Formula & System & Functional & Remark & Result \\
\hline
Si(111) capped by a monolayer of H, one on each topmost Si & etch step (*Si)SiCl3 + HCl(g) → *SiH + SiCl4(g) (HCl breaking the last Si-Si back bond; once the site has reacted with 2 HCl), lateral cell area of 1.15 nm² & RPBE//r2SCAN+rVV10 & not checked against measurements; a better way to the gas may need less; other bonds change too; the product probably lies well above its usual form & desorption energy of the volatile product -0.20 eV \\
α-cristobalite SiO2(101) with 4.9 F per nm² & etch step (*O)2SiF2 + HF(g) + HF(g) → (*O)SiF3 + *OH + HF(g) (HF breaking the Si-O back bond, with a second HF as the proton's relay; once the site has reacted with 1 HF), 1.63 nm² cell & HSE06-D3(BJ)//r2SCAN+rVV10 with a CCSD(T) cluster correction & not checked against measurements; a better way to the gas may need less & desorption energy E_des of the volatile product 0.21 eV \\
beta-Si3N4 (0001) surface, 6.0 NH2/nm² + 6.0 NH/nm² & reaction N-H* + WCl5 → N-WCl4* + HCl (first ligand exchange), 1.50 nm² slab cell & r2SCAN+rVV10 & not checked against measurements; includes a rearrangement after desorption; other bonds change too & desorption energy of the gas-phase product -0.62 eV \\
hydroxylated m-HfO2(-111) (2.3 terminal OH nm⁻², 2.3 bridging OH nm⁻²) & reaction O-H* + Hf(NEtMe)4 → O-Hf(NEtMe)3* + HNEtMe (first ligand exchange), 1.31 nm² slab cell & RPBE//r2SCAN+rVV10 & not checked against measurements; includes a rearrangement after desorption & desorption energy of the gas-phase product -1.42 eV \\
Cl-terminated Si(001)-(2×1) & reaction GeH4(g) + Cl* → GeH3* + HCl(g) (exchange with a surface group; the two bonds swap partners) at a surface Ge atom next to Ge, 2.36 nm² slab cell & ωB97M-V//r2SCAN+rVV10 & not checked against measurements; includes a rearrangement after desorption & desorption energy of the gas-phase product -0.09 eV \\
W(110) at a terrace loading of 8.0 F/nm² & etch step *WOF + *F → WOF2(g) (the W is an adatom, and takes F from the terrace), lateral cell area of 1.13 nm² & rev-vdW-DF2//r2SCAN+rVV10 & not checked against measurements; a structure isn't fully relaxed; its electronic state is in doubt; other bonds change too; the open-shell product is less sure; the product is barely a minimum & desorption energy of the volatile product 3.25 eV \\
TiN(111), with a full layer of NH in the places of the next N & etch step *Ti + *NH2 + HF(g) → *Ti-F + NH3(g) (HF turning NH2 into NH3; once the site has reacted with 1 HF), lateral cell area of 0.93 nm² & r2SCAN+rVV10 & not checked against measurements; a better way to the gas may need less & desorption energy of the volatile product 1.07 eV \\
hydroxylated α-Al2O3(1-102), with 4.1 terminal OH and 4.1 bridging OH per nm² & etch step *Al + *OH + HBr(g) → *Al-Br + H2O(g) (HBr turning OH into H2O), lateral cell area of 1.22 nm² & rev-vdW-DF2//r2SCAN+rVV10 & not checked against measurements; a better way to the gas may need less & desorption energy of the volatile product 1.40 eV \\